First-principles data

| compound | space group | case | method | remark | result |
|---|---|---|---|---|---|
| Pb3Si5 | No. 38 | - | DFT-PBEsol | - | density of states N(E) averaged over approximately EF ± 0.2 eV 0.268 states/eV per atom |
| In3MnPrY7 | No. 186 | - | DFT-PBE | - | atomic volume 28.2 Å³/atom |
| GeSi2C2Sn | Imm2 | - | DFT-PBE | - | density of states N(E) averaged over approximately EF ± 0.2 eV 0.278 states/eV per atom |
| cubic O3SrV | - | FM ordering | LDA (VWN) | doubtful | maximum spin magnetic moment on a single atom 0.000 μ_B |